Calculated properties

Q: What does r2SCAN give for Er₅Mg₂₄ (space group #217)?
A: The real part ε_1 of the complex permittivity for 633 nm light is -19 and the absorptive part ε_2 of the complex permittivity for 633 nm light is 17.

Task: estimate the r2SCAN result for La₁₂Ni₆Bi (space group #204).
Answer: real part ε_1 of the complex permittivity for 633 nm light -2.6 and absorptive part ε_2 of the complex permittivity for 633 nm light 16

Q: What does r2SCAN give for ScNiIr₂ (space group #123)?
A: The real part ε_1 of the complex permittivity for 633 nm light is -6.5 and the absorptive part ε_2 of the complex permittivity for 633 nm light is 22.

Q: What does r2SCAN give for YCo₃Ga₂ (space group #191)?
A: The real part ε_1 of the complex permittivity for 633 nm light is -0.21 and the absorptive part ε_2 of the complex permittivity for 633 nm light is 19.

Q: What does r2SCAN give for Fe₂CoPt (space group #123)?
A: The real part ε_1 of the complex permittivity for 633 nm light is -4.7 and the absorptive part ε_2 of the complex permittivity for 633 nm light is 34.

Task: estimate the r2SCAN result for TiV₃W₂ (space group #164).
Answer: real part ε_1 of the complex permittivity for 633 nm light 3.7 and absorptive part ε_2 of the complex permittivity for 633 nm light 33

Q: What does r2SCAN give for Ca₂MgPd₄Si₃ (space group #115)?
A: The real part ε_1 of the complex permittivity for 633 nm light is -10 and the absorptive part ε_2 of the complex permittivity for 633 nm light is 11.

Task: estimate the r2SCAN result for NiGeSe (space group #14).
Answer: real part ε_1 of the complex permittivity for 633 nm light 14 and absorptive part ε_2 of the complex permittivity for 633 nm light 28